Computed values

When P63mc CdS(10-10) on I41/amd HfSiO4(100) is calculated with r²SCAN+rVV10 with HSE06 band edges, the valence offset (film less substrate) is 3.05 eV and the conduction offset (film less substrate) is -2.05 eV.
When PbHfxTi1−xO3 (x = 0.25)/SrSnO3, coherently strained to (001)-oriented BaHf0.25Ti0.75O3 is calculated with a dielectric-dependent hybrid + spin-orbit coupling (remark: this method failed a lab check: barrier for electrons), the electron barrier from the first layer into the second is 0.214 eV.
When BaTe (100) covered by CuSe2 (010) is calculated with r²SCAN+rVV10 with HSE06 band edges (remark: this method failed a lab check: a barrier's change between two metals on one substrate), the electron barrier is 1.83 eV and the hole barrier is 0.210 eV.
We ran HSE06 + spin-orbit coupling on Al0.125Ga0.875As/In0.1875Al0.8125P on GaAs(001) and found that its electron barrier from the first layer into the second is -0.203 eV, its hole barrier from the first layer into the second is 0.802 eV, its computed first layer's gap is 1.44 eV and its computed second layer's gap is 2.04 eV.
When the trigonal GeO2 (10-10)/BiNbO4 (010) interface is calculated with r²SCAN+rVV10, the work of separation is 0.877 J/m², the shortest distance across is 1.76 Å and the interface dipole is 1.86 eV.
When RbH (100) covered by PdSb2 (100) is calculated with r²SCAN+rVV10 with HSE06 band edges (remark: this method failed a lab check: a barrier's change between two metals on one substrate), the electron barrier is 2.47 eV and the hole barrier is 1.43 eV.
When the hexagonal La (0001)/ScAl3 (111) interface is calculated with r²SCAN+rVV10, the work of separation is 2.07 J/m², the shortest distance across is 3.01 Å and the contact potential is -1.03 eV.
We ran r²SCAN+rVV10 with HSE06 band edges on Fm-3m Pt(110) on I4/mmm Dy2O2Te(103) (remark: this method failed a lab check: a barrier's change between two metals on one substrate; 4f levels left out) and found that its electron barrier is 0.764 eV and its hole barrier is 0.903 eV.
We ran r²SCAN+rVV10 with HSE06 band edges on t-ZrO2 (001) covered by tetragonal MoO2 (100), fit 2 (remark: this method failed a lab check: a barrier's change between two metals on one substrate) and found that its electron barrier is 1.77 eV and its hole barrier is 3.92 eV.
When In0.6875Ga0.3125As0.75P0.25/InxAl1−xP (x = 0.625), coherently strained to (001)-oriented InP is calculated with HSE06 + spin-orbit coupling, the electron barrier from the first layer into the second is 0.794 eV, the hole barrier from the first layer into the second is 0.420 eV, the computed first layer's gap is 0.723 eV and the computed second layer's gap is 1.94 eV.
When the La2O2S (0001)/cubic C (110) interface is calculated with r²SCAN+rVV10, the shortest distance across is 1.42 Å.
When the MgO (100)/Ca2ZnN2 (001) interface is calculated with r²SCAN+rVV10, the work of separation is 0.626 J/m², the shortest distance across is 2.23 Å and the interface dipole is 0.589 eV.
When the CaO (100)/Rb2S5 (001) interface is calculated with r²SCAN+rVV10, the work of separation is 0.355 J/m², the shortest distance across is 2.95 Å and the interface dipole is -0.161 eV.
We ran GGA-PBEsol on tetragonal Ir5Zn2GaAl2 (#123) and found that its formation energy is -0.54 eV per atom.
When monolayer antimonene on a ZrN (100) electrode is calculated with r²SCAN+rVV10 with HSE06 band edges (remark: the sheet didn't stay whole; this method failed a lab check: a barrier's change between two contacts, against spectra), the electron barrier is 0.565 eV and the hole barrier is 0.904 eV.
When the Ti (0001)/zinc-blende BN (111)B interface, fit 2 is calculated with r²SCAN+rVV10 (remark: this method failed a lab check: work of separation), the work of separation is 4.61 J/m².
We ran a dielectric-dependent hybrid + spin-orbit coupling on β-Al0.25In0.25Ga1.5O3/β-AlInxGa1−xO3 (x = 0.5), coherently strained to (010)-oriented β-Al0.25In0.25Ga1.5O3 and found that its electron barrier from the first layer into the second is 0.0929 eV, its computed first layer's gap is 4.94 eV and its computed second layer's gap is 5.12 eV.
When the MgMoO4 (110)/rhombohedral InSe (0001) interface is calculated with r²SCAN+rVV10, the work of separation is 0.254 J/m², the shortest distance across is 3.22 Å and the interface dipole is 0.0662 eV.
When the hexagonal TaNiB (21-31) surface (#189) (no spin) is calculated with r2SCAN meta-GGA, the surface energy is 3.21 J/m².
When Ti4Cu2O (Fd-3m) is calculated with r2SCAN meta-GGA, the energy given off on taking up solid Mg is 0.00 eV per Mg atom and the mass that the first step takes up as Mg is 0.0 %.
We ran r²SCAN+rVV10 with HSE06 band edges on a bilayer with In2Se3-tet on top of SiH (remark: this method failed a lab check: barrier for holes) and found that its hole barrier from the lower sheet into the upper is -0.0456 eV.
We ran r²SCAN+rVV10 on the ZnO (11-20)/SrCN2 (01-12) interface and found that its work of separation is 0.899 J/m², its shortest distance across is 2.09 Å and its interface dipole is 1.26 eV.
When cubic ZnS (110) deposited on CdTe (110) is calculated with r²SCAN+rVV10 with HSE06 band edges, the valence offset (film less substrate) is -0.995 eV and the conduction offset (film less substrate) is 1.12 eV.
When BeZn2P2 (P42/nmc) is calculated with r2SCAN meta-GGA, the density is 4.07 g/cm³, the energy above competing phases is 57 meV/atom and the cohesive energy is 2.94 eV/atom.
We ran r²SCAN+U on tetragonal KNaFeAlO4 (#76) and found that its volume is 14.2 Å³ per atom.
When the Ga2AsP (100) [zincblende (110)]/Ba3As2O8 (01-12) interface is calculated with r²SCAN+rVV10, the work of separation is 1.04 J/m², the shortest distance across is 2.01 Å and the interface dipole is 2.25 eV.
We ran r2SCAN meta-GGA on OsTi/HfO2 (remark: a learned potential made the glass) and found that its work function of the parted electrode is 3.48 eV and its unrelaxed work of separation is 3.42 J/m².
We ran r²SCAN+rVV10 on the Sb2S3 (100)/La2GeI2 (0001) interface and found that its work of separation is 0.179 J/m², its shortest distance across is 3.75 Å and its interface dipole is 0.0353 eV.
When Fm-3m SrO(100) on Pbca HfO2(001), fit 2 is calculated with r²SCAN+rVV10 with HSE06 band edges, the valence offset (film less substrate) is 1.23 eV and the conduction offset (film less substrate) is -0.00851 eV.
We ran r²SCAN+rVV10 on the NaCl (110)/CaPtF6 (01-12) interface and found that its work of separation is 0.677 J/m², its shortest distance across is 2.10 Å and its interface dipole is -0.863 eV.
We ran r²SCAN+rVV10 with HSE06 band edges on cubic ZnS (110) covered by MnAl (201) (remark: this method failed a lab check: a barrier's change between two metals on one substrate) and found that its electron barrier is 1.05 eV and its hole barrier is 2.35 eV.
When Fm-3m Pt(100) on P42/nmc ZrO2(001), fit 2 is calculated with r²SCAN+rVV10, the shortest distance across is 2.01 Å and the interface dipole is 0.539 eV.